| Crystal | Space group | Theory | Magnetic moment [μB/atom] |
|---|---|---|---|
| Hf2FeIr | P4/mmm | PBEsol+SOC | 0.2 |